cubic diamond (carbon), boron–aluminum complex (BC–AlC), charge +1, spin 1/2, about Cs symmetry, nucleus: C with 3 C at 1.50 Å and 1 Al at 1.84 Å, with the most spin by hybrid DFT (HSE06) (remark: probably depends on the cell's size) → isotropic ¹³C hyperfine coupling a 31.5 MHz, axial ¹³C hyperfine coupling b (A∥ = a + 2b) 29.5 MHz, net spin on the atom (in its Voronoi cell) 0.236 electrons, net s spin on the atom (in its PAW sphere) 0.009 electrons, net p spin on the atom (in its PAW sphere) 0.158 electrons
gallium arsenide, iron in an interstitial position (Fe$_\text{i}$), charge +2, spin 2, about C3v symmetry, nucleus: As with 4 Ga at 2.43 to 2.46 Å, 4.7 Å from the atom with the most spin, mean of 3 alike by PBEsol on HSE06 geometries (remark: the isotropic part lacks core polarization; in a test radical the isotropic part was over 25% off the all-electron value) → isotropic ⁷⁵As hyperfine coupling a 2.68 MHz, axial ⁷⁵As hyperfine coupling b (A∥ = a + 2b) 1.00 MHz
interstitial H near the interface of HfO2/SiO2 on Si(001), 1.3 Å into the amorphous SiO2 from interface 1, the upper (001) face of Si against SiO2, bonded to 1 Si at charge +1, bonded to 1 Si at charge -1 by DFT (r2SCAN) (remark: one site in one model; a metastable level in HSE06; its rebonding leaves an atom further out short of a bond; not converged with the cell's size; the same calculation in HSE06 missed its lab check) → transition level above valence band of Si (+1/0) 0.17 eV
reactant complex (RC) of the protolysis Ta(CH$_{3}$O)$_{5}$(g) + N$_{2}$H$_{4}$(g) → Ta(NH$_{2}$NH)(CH$_{3}$O)$_{4}$(g) + CH$_{3}$OH(g), S = 0 by ωB97X-D3(BJ) → H-O distance (bond that the reaction forms) 2.02 Å, H-O Mayer bond order (bond that the reaction forms) 0.04
ligand-exchange intermediate for Ta(CH$_{3}$)F$_{4}$(g) + Al(CH$_{3}$)$_{3}$(g) → Ta(CH$_{3}$)$_{2}$F$_{3}$(g) + Al(CH$_{3}$)$_{2}$F(g), S = 0, new bonds formed and old bonds not yet broken by ωB97X-D3(BJ) → entropy at 298 K and 1 bar relative to the separated reactants -181.2 J/(mol K), total Hirshfeld charge on the first reactant's atoms -0.05 e
ordered Ga$_{0.75}$Al$_{0.25}$P (space group P$\bar{4}$3m), nickel in an interstitial position (Ni$_\text{i}$), ordered structure, atoms exchanged with the bulk elements by hybrid DFT (HSE06) (remark: a lower state may be missing; a hybrid suits this metal reservoir poorly; not checked against measurements) → formation energy with Fermi level in mid gap 1.12 eV, most stable charge with Fermi level in mid gap 0.00 e, formation energy with Fermi level at valence band top (charge +1) 0.12 eV, formation energy with Fermi level at valence band top (charge 0) 1.12 eV
Si$_{3}$N$_{4}$ capped with SiO$_{2}$, Si atom (bonded to 4 N at 1.66 to 1.85 Å; 2.8 Å from the defect's centre; 4.5 Å into the amorphous Si3N4 from the other interface) at a Si dangling bond (backed by three N) with Sb in place of the Si (charge +1; spin moment 1 μB; 6.7 Å into the amorphous Si3N4 from the interface) in a stack by PBEsol ΔSCF on HSE06 geometries (remark: atoms' shifts narrowly missed their lab check; one small model of the interface; the mean of any spin-split line; the frozen core made Si's shifts 12% too large in test molecules) → core-level Si 2p binding-energy shift (relative to the same atom without the defect) 0.22 eV
amorphous Ga-Zn oxide (Ga:Zn = 1:1), O atom (bonded to 2 Ga and 1 Zn at 1.81 to 1.98 Å), defect-free, quenched sample 7 by DFT (r2SCAN) (remark: such values missed their lab check; a learned potential made the glass) → quadrupole coupling C_Q of ¹⁷O -4.53 MHz, field-gradient asymmetry η 0.80
gas-phase abstraction pathway from MoCl$_{4}$ + SiCl$_{3}$ to MoCl$_{3}$ + SiCl$_{4}$ by ωB97M-V//ωB97X-D3(BJ) (remark: this method missed its lab check on activation energies) → activation enthalpy at 298 K (from separated reactants, quartet path) -26.9 kJ/mol
F-terminated Si(100)-(2×1) (one F per dimer atom), C atom (bonded to 3 H and N; C-N 1.47 Å; one of 2 alike) of intact adsorbed ZrCp(NMe2)3, areal coverage of 0.85 per square nanometer by r²SCAN ΔSCF on r²SCAN+rVV10 geometries (remark: not checked against measurements; at best metastable, as a reacted form is lower) → core-level C 1s binding-energy shift (relative to C bonded to 3 H and N in gaseous ZrCp(NMe2)3) 0.52 eV, initial-state part of the C 1s shift (relative to C bonded to 3 H and N in gaseous ZrCp(NMe2)3) 2.12 eV, final-state (screening) part of the C 1s shift (relative to C bonded to 3 H and N in gaseous ZrCp(NMe2)3) -1.60 eV
aluminum nitride, vacancy–hafnium complex (VN–HfAl), charge 0, spin 1, about Cs symmetry, nucleus: Al with 3 N at 1.90 to 1.92 Å, 2.92 Å from the atom with the most spin, mean of 2 alike by DD-PBE0 on HSE06 geometries → quadrupole coupling eQVzz/h of ²⁷Al 3.99 MHz, net spin on the atom (in its Voronoi cell) 0.226 electrons
monoclinic hafnium oxide (space group P2$_{1}$/c), tungsten–lanthanum complex (WHf–LaHf), lowest formation energy configuration for each q by DD-r²SCAN (remark: not checked against measurements) → relaxation volume (charge +1, Fermi level at the valence band top) 7.9 Å³, relaxation volume (charge +1, Fermi level at the conduction band bottom) 9.1 Å³, slope of the formation energy with tensile biaxial strain in the (001) plane (charge +1, Fermi level at the valence band top) -147 meV/%, slope of the formation energy with tensile strain under uniaxial stress along [100] (charge +1, Fermi level at the valence band top) -24 meV/%
layered hexagonal phase of AlN containing lithium at 12.5% and silicon at 25% of the cation sites, constrained to stay flat, no applied stress, one SQS realization with cell contents Al$_{30}$Si$_{12}$Li$_{6}$N$_{48}$ by r²SCAN+rVV10 → effective coordination number of Al 4.6, mean bond length of Al 1.932 Å, effective coordination number of Li 4.8, mean bond length of Li 2.056 Å, effective coordination number of Si 4.3, mean bond length of Si 1.807 Å
bare m-ZrO$_{2}$(001), etch step *OH + *OH → *O + H2O(g) (H2O forming from OH and a neighbouring OH; once the site has reacted with 2 HF), 1.07 nm² slab model by r²SCAN+rVV10 (remark: the initial surface may have a lower form; the surface is metastable, as it has a lower form) → zero-point correction to the activation barrier 0.01 eV, zero-point correction to the reaction energy (to the separated products) -0.10 eV
amorphous Ga-Zn oxide (Ga:Zn = 1:5), Zn atom (bonded to 4 O; 3.42 Å from the defect) at an O vacancy with one H 2.3 Å away (charge -1; as H on metal; the missing O was bonded to 2 Ga and 1 Zn; the metals nearest to the vacant site are Ga at 1.6 Å, Ga at 1.8 Å, Zn at 2.5 Å, Zn at 2.9 Å and Zn at 3.3 Å) by HSE06 on r²SCAN geometries (remark: such values missed their lab check; a learned potential made the glass; metals trap two of the electrons, and in HSE06 such forms are almost never as stable as charge +1) → quadrupole coupling C_Q of ⁶⁷Zn 26.6 MHz
amorphous oxide of In and Zn in the atomic ratio 1:3, Zn atom (neighbours O at 1.92, 1.94 and 2.01 Å; H at 1.70 Å; nearest metal Zn at 2.70 Å; 1.7 Å from the defect) at an O vacancy holding one H (charge +1; as H on metal; the missing O was bonded to 2 In and 2 Zn; nearest metals Zn at 1.9 Å, Zn at 2.2 Å, In at 2.4 Å, In at 2.4 Å and Zn at 3.1 Å) by r²SCAN ΔSCF (remark: not checked against measurements; a learned potential made the glass; without the cell's charged background, about 0.2 eV higher per unit of positive charge) → core-level Zn 2p binding-energy shift (relative to its element's mean in the defect-free film) 0.56 eV